DFT results

bare monoclinic HfO2(-111), surface O atom (bonded to 3 Hf; 2.5 Å below the surface's top heavy atom; one of 3 alike)
functional: PBEsol ΔSCF on r2SCAN+rVV10 geometries
remark: its lab check passed, but had no case like this
core-level O 1s binding energy (from the vacuum level, calibrated to one measured line): 535.46 eV
core-level O 1s binding-energy shift (relative to the substrate's own line): -0.20 eV

C15 CsBi2, r2SCAN structure
functional: r2SCAN + Boltzmann transport with a constant mean free path
remark: this method missed its lab check; without dispersion, so weakly bound layers or chains may lie too far apart; the bands' parts of the mean Hall coefficient nearly cancel, so unequal scattering could change even its sign
ordinary weak-field Hall coefficient at 295 K (negative if electron-like): -0.423 ×10⁻¹⁰ m³/C

non-crystalline In–Ga–Zn oxide with [In]:[Ga]:[Zn] = 5:1:3, O atom (neighbours Zn at 1.91 Å (which has 4 O), Zn at 1.99 Å (5 O), In at 2.13 Å (5 O), Zn at 2.35 Å (5 O)), defect-free, quenched sample 2
functional: r2SCAN
remark: not checked against measurements; a learned potential made the glass
initial-state O 1s binding-energy shift (relative to its element's mean in the defect-free film): -0.10 eV

gas-phase Y-atom loss from the Y(NH2)⁺ cation to form NH2⁺
functional: ωB97M-V//ωB97X-D3(BJ)
remark: not checked against measurements; an atom's spin-orbit lowering may be too small
dissociation energy at 0 K: 9.27 eV

dissociation step CH3NH(a) → CH3(a) + NH(a) on the Si-terminated C49-TiSi2(021) slab (bulk cell with a < c < b)
functional: RPBE//rev-vdW-DF2
remark: not checked against measurements
reaction energy (each species adsorbed separately): -0.47 eV

InGaZnO4 in the amorphous state, Zn atom (bonded to 4 O at 1.97 to 2.00 Å), defect-free, quenched sample 2
functional: r2SCAN
remark: such values missed their lab check; a learned potential made the glass; the sign means little, as η is near 1
quadrupole coupling C_Q of ⁶⁷Zn: 9.0 MHz
field-gradient asymmetry η: 1

Si–Si bond oxidation by H2O2 in the presence of HF in water (Si(SiH3)F2-SiH3 cluster model of Si), 3 further explicit waters, etchant at 1 mol/L, its parts already together, multistep oxidation
functional: B3LYP-D4/C-PCM
remark: this method missed its lab check
Gibbs energy rise at 25 °C (between the two points that set ωB97M-V's barrier): 59.1 kJ/mol

Ir(CH3C(O)CHC(CH2)O)(CO)2 adsorbed on Si-terminated IrSi(011) (axes b < a < c)
functional: optB88-vdW//rev-vdW-DF2
remark: the same calculation in rev-vdW-DF2 missed its lab check; a bond is so stretched that an adsorbate may be little more than its pieces
formation energy (against Ir(s), CH4(g), H2O(g) and H2(g)): 6.72 eV

bare GaAs(110), surface Ga atom (bonded to 3 As, and to Cl of the adsorbate; 0.2 Å below the adsorbate-free surface's top heavy atom) beside reacted SiCl4 (split into Cl3Si (on As) and Cl (on Ga)), coverage 0.74 per nm²
functional: HSE06 ΔSCF on r2SCAN+rVV10 geometries
remark: its lab check passed, but had no case like this; other products may be lower
core-level Ga 2p3/2 binding-energy shift (relative to the substrate's own line): 0.19 eV

(101)-oriented α-cristobalite SiO2 with surface concentrations of 2.4 × 10¹⁴ OSi(CH3)3/cm² and 2.4 × 10¹⁴ OH/cm², surface C atom (bonded to 2 H and Si, and to C of the adsorbate; 0.3 Å below the adsorbate-free surface's top heavy atom) beside reacted CF2 (turned into CHF2 (with H from the slab, on C)), coverage 0.61 per nm²
functional: HSE06 ΔSCF on r2SCAN+rVV10 geometries
remark: its lab check passed, but had no case like this; one of several forms of this termination; other products may be lower
core-level C 1s binding energy (from the vacuum level of the adsorbate-free surface, calibrated to one measured line): 289.76 eV

cubic Rh (space group Fm-3m), B trapped at a vacancy, vacancies in equilibrium, under 1 bar each of B2H6 and H2, if no compound forms
functional: r2SCAN+rVV10 on rescaled r2SCAN geometries
remark: not checked against measurements; beyond the dilute limit, so only a formal value
log10 of the solubility in B atoms per host atom (400 °C): -0.9
log10 of the solubility in B atoms per host atom (800 °C): 1.9

non-crystalline In–Ga–Zn oxide with [In]:[Ga]:[Zn] = 1:1:4, O atom (bonded to 1 Ga and 3 Zn; 3.61 Å from the defect) at interstitial H (charge +1; as a hydroxyl; nearest metals In at 2.5 Å, Zn at 2.5 Å, Zn at 2.5 Å, Zn at 2.7 Å and In at 2.8 Å)
functional: r2SCAN
remark: such values missed their lab check; a learned potential made the glass; includes a lasting rearrangement of the glass
quadrupole coupling C_Q of ¹⁷O: -4.39 MHz
field-gradient asymmetry η: 0.54

gaseous Se(vinyl)2, name: divinylselenium
functional: B2GP-PLYP-D3(BJ)//ωB97X-D3(BJ)
remark: not checked against measurements; the ion is at best metastable
adiabatic electron affinity: -0.71 eV
anion vertical detachment energy: 0.94 eV

clean NiAl(110), C atom (bonded to 2 H and O, and to Ni of the surface) of intact adsorbed HCHO, coverage 1.08 per nm²
functional: RPBE ΔSCF on r2SCAN+rVV10 geometries
remark: not checked against measurements
core-level C 1s binding-energy shift (relative to C bonded to 2 H and O in gaseous HCHO, after adding the adsorbate-free surface's work function): -5.42 eV

polar orthorhombic Hf0.5Zr0.5O2 whose cation sites are 3.12% Al and 3.12% Y, with 1.56% of the O sites vacant to compensate, stress-free, one quasi-random Hf15Zr15AlYO63 cell, uniform polarization reversal through the tetragonal structure
functional: PBEsol
remark: not checked against measurements
switching barrier: 39.7 meV per formula unit
energy of the reversed state relative to the start, with the dopants left in place: 10.1 meV per formula unit
spontaneous polarization (half the charge switched along c): 48.1 μC/cm²

the gas-phase dissociation WHCl5 → WCl5 + H
functional: ωB97M-V//ωB97X-D3(BJ)
remark: not checked against measurements
bond dissociation energy at 0 K: 1.24 eV